| Crystal | Symmetry | Case | experiment | Theory | Remark | Mean electron mass [electron masses] |
|---|---|---|---|---|---|---|
| Sr2BiTaO6 | Fm-3m | in the Ba2BiTaO6 lattice | - | DFT-r2SCAN | - | 0.60 |
| Al5PSb4 | R3m | - | - | DFT-r2SCAN | - | 0.18 |
| 21R-SiC | R3m | - | SiC (6H, P63mc): electron mass = 0.61 m_e | GFN1-xTB (tight binding) | - | 0.59 |
| BPH5Br | Cmc21 | - | - | HSE06+D3 | - | 1.44 |
| RbZn2Br5 | C2 | in the RbZn2I5 lattice | - | DFT-HSE06 | - | 0.45 |
| CuS2O7 | P-1 | at 3 gigapascals | - | DFT-r2SCAN | doubtful | 3.28 |
| BaCdAsF | P4/nmm | +1.5% uniaxial deformation along [001] | - | DFT-r2SCAN | - | 0.26 |
| chalcopyrite AgGaS2 | I-42d | - | - | DFT-HSE06 | - | 0.19 |
| ZrO2 | P42/nmc | - | - | MS1 | - | 0.84 |
| KHCl2 | R-3m | - | - | DFT-PBEsol | - | 0.51 |
| Ca6MoWO12 | R-3 | +1% uniaxial strain along [11-20] | - | DFT-PBEsol | doubtful | 4.51 |
| SiGeC2 | P3m1 | at 2 gigapascals | - | DFT-HSE06 | - | 0.38 |
| SrCd2F6 | C2/m | - | - | GLLB-SC | - | 0.73 |
| BaSrCu2S2F2 | P4mm | - | - | DFT-r2SCAN | - | 0.52 |
| KTlCdSnSe4 | I222 | - | - | DFT (LDA) | - | 0.45 |
| GeMg3O4 | R-3m | - | - | MS-PBEl | - | 1.01 |
| SrHOCl | P63mc | +1.5% biaxial strain in the (11-20) plane | - | DFT-HSE06 | - | 0.41 |
| Hf2Zr2S7Se | P3m1 | - | - | DFT-r2SCAN | - | 0.68 |
| PbZnSTe | I-4m2 | - | - | DFT-HSE06 | - | 0.22 |
| MoW3Se7Te | P3m1 | - | - | HSE06+D3(BJ) | - | 0.57 |
| CsRbNiC2 | P-6m2 | - | - | DFT (LDA) | doubtful | 0.28 |
| BaSrAg2Sb2 | P-3m1 | - | - | DFT-r2SCAN | doubtful: the gap is so narrow that the bands may be inverted | 0.29 |
| NaAgGa2S4 | I-42m | - | - | mBJ | - | 0.33 |
| θ-Al2O3 | C2/m | +3.38% shear strain between [100] and [010] | - | WC | doubtful: the differences between the cells may be largely numerical noise or rounding | 0.38 |